Computed values

B-doped (10^20 cm⁻³) SiGe with x_Ge = 35% and a growth temperature of 800 °C | VASP (PBEsol with hybrid band edges) | log10 of the holes per cm³: 20.00 | log10 of the solubility per cm³: 19.07 | supersaturation: 0.407 eV
crystal of InP grown at anion share 0.6 and a temperature of 1000 °C, with magnesium doping of 10^18.3 per cm³ | Our DFT code (r2SCAN) | log10 of the holes per cm³: 18.21 | acceptor level: 0.0331 eV | log10 of the solubility per cm³: 19.92 | supersaturation: -0.634 eV
WSe2 with 35% WS2, doped with 10^19 cm⁻³ Ta, grown at 900 °C with anion share 0.6 | VASP (PBEsol with hybrid band edges) | log10 of the holes per cm³: 17.89 | supersaturation: -0.840 eV
crystal of SnO grown at anion share 1 and a temperature of 200 °C, with sodium doping of 10^19.63 per cm³ | HSE (33% exact exchange) defect energies in mass action | log10 of the holes per cm³: 19.51 | log10 of the compensating charge per cm³: 13.01
crystal of WS2 grown at anion share 0 and a temperature of 900 °C, with niobium doping of 10^19.9 per cm³ | HSE06 defect energies with mass action | log10 of the holes per cm³: 18.87 | log10 of the solubility per cm³: 20.09 | supersaturation: -0.0973 eV
crystal of BP grown at anion share 0.29 and a temperature of 1100 °C, with beryllium doping of 10^19.7 per cm³ | VASP (PBEsol) | log10 of the holes per cm³: 19.70 | acceptor level: 0.0710 eV | log10 of the solubility per cm³: 19.77 | supersaturation: -0.0372 eV
crystal of ZnTe grown at anion share 0.2 and a temperature of 1000 °C, with phosphorus doping of 10^18.3 per cm³ | Our DFT code (r2SCAN) | log10 of the holes per cm³: 18.30 | log10 of the compensating charge per cm³: 13.06 | log10 of the solubility per cm³: 20.45 | supersaturation: -1.11 eV
SnSe, doped with 10^15.8 cm⁻³ Li, grown at 400 °C with anion share 1 and 10^−2.5 bar of hydrogen, annealed at 275 °C | VASP (PBEsol with hybrid band edges) | log10 of the holes per cm³: 18.57 | log10 of the compensating charge per cm³: 12.61 | log10 of the solubility per cm³: 19.45 | supersaturation: -0.599 eV